At the DFT-r2SCAN level, a (11-20)-oriented Na$_{2}$MgSc$_{2}$Te$_{5}$ surface in #156 shows a surface energy of 0.53 J/m^2.
According to r2SCAN+rVV10, a (011)-oriented NaHgBi surface in #62 (remark: perhaps lowered by a distortion) has a surface energy of 0.36 J/m^2.
According to r2SCAN+rVV10, a (001)-oriented BNO$_{4}$ surface in #4 has a surface energy of 0.18 J/m^2.
According to r2SCAN+rVV10, a (312)-oriented Zn$_{3}$TeSe$_{2}$ surface in #44 has a surface energy of 0.50 J/m^2.
At the r2SCAN+rVV10 level, the (110) surface of AgSbSe in P-1 (remark: perhaps lowered by a distortion) shows a surface energy of 0.47 J/m^2.
At the DFT-r2SCAN level, a (010)-oriented CsMn$_{4}$SbS$_{3}$ surface in #63 (a different cut) (remark: may be polar) shows a surface energy of 0.37 J/m^2.
At the DFT-r2SCAN level, a (110)-oriented CoPd$_{5}$Si$_{2}$ surface in #81 shows a surface energy of 1.31 J/m^2.
At the DFT-r2SCAN level, the (102) surface of ZrTi3CrMn3Fe4 in Pm shows a surface energy of 2.31 J/m^2.
At the r2SCAN+rVV10 level, the (110) surface of MgPtTe in F-43m shows a surface energy of 0.82 J/m^2.
According to DFT-r2SCAN, the (012) surface of VCo3Pd2 in Pmmm (remark: perhaps lowered by a distortion) has a surface energy of 1.92 J/m^2.
At the DFT-r2SCAN level, a (11-2)-oriented Na$_{3}$Sr$_{5}$Nb$_{4}$V$_{4}$O$_{24}$ surface in #5 shows a surface energy of 1.18 J/m^2.
According to DFT-r2SCAN, a (110)-oriented β-NaFeO$_{2}$ surface (remark: may be polar) has a surface energy of 1.05 J/m^2.